[r2SCAN] La2WO6 in Pmn21: average La vibrational frequency ω_av = 134 cm-1, average W vibrational frequency ω_av = 191 cm-1, average O vibrational frequency ω_av = 415 cm-1
[r2SCAN] Yb4OCl6 in P63mc: average Yb vibrational frequency ω_av = 80 cm-1, average O vibrational frequency ω_av = 395 cm-1, average Cl vibrational frequency ω_av = 162 cm-1
[r2SCAN+rVV10] InSnSbSe in R3m: average In vibrational frequency ω_av = 103 cm-1, average Sn vibrational frequency ω_av = 98 cm-1, average Sb vibrational frequency ω_av = 113 cm-1, average Se vibrational frequency ω_av = 114 cm-1
[r2SCAN] Ag2GeS3 in Cmc21, #36: average Ag vibrational frequency ω_av = 65 cm-1, average Ge vibrational frequency ω_av = 196 cm-1, average S vibrational frequency ω_av = 247 cm-1
[r2SCAN] Co2MnGe in Fm-3m, #225: average Co vibrational frequency ω_av = 220 cm-1, average Mn vibrational frequency ω_av = 240 cm-1, average Ge vibrational frequency ω_av = 193 cm-1
[r2SCAN] Gd5O4(SeO3)2Br3 in C2/m, #12: average Gd vibrational frequency ω_av = 131 cm-1, average Se vibrational frequency ω_av = 259 cm-1, average Br vibrational frequency ω_av = 94 cm-1, average O vibrational frequency ω_av = 414 cm-1
[r2SCAN+U] Sr6NiRu2O12 in C2/m, #12: average Sr vibrational frequency ω_av = 136 cm-1, average Ni vibrational frequency ω_av = 238 cm-1, average Ru vibrational frequency ω_av = 275 cm-1, average O vibrational frequency ω_av = 385 cm-1
[r2SCAN] Cu2MnGeTe2S2 in C2, #5: average Cu vibrational frequency ω_av = 117 cm-1, average Mn vibrational frequency ω_av = 151 cm-1, average Ge vibrational frequency ω_av = 184 cm-1, average Te vibrational frequency ω_av = 114 cm-1, average S vibrational frequency ω_av = 255 cm-1
[r2SCAN+rVV10] vacancy-ordered double perovskite Cs2SnBr6 in Fm-3m, #225: average Cs vibrational frequency ω_av = 53 cm-1, average Sn vibrational frequency ω_av = 149 cm-1, average Br vibrational frequency ω_av = 100 cm-1
[r2SCAN+U] MnRh2O4 in Fd-3m: average Mn vibrational frequency ω_av = 194 cm-1, average Rh vibrational frequency ω_av = 258 cm-1, average O vibrational frequency ω_av = 482 cm-1
[r2SCAN] CaMg2Au in Cmcm: average Ca vibrational frequency ω_av = 146 cm-1, average Mg vibrational frequency ω_av = 197 cm-1, average Au vibrational frequency ω_av = 71 cm-1
[r2SCAN+U] Ag2MnF6 in P-3, #147: average Ag vibrational frequency ω_av = 80 cm-1, average Mn vibrational frequency ω_av = 371 cm-1, average F vibrational frequency ω_av = 291 cm-1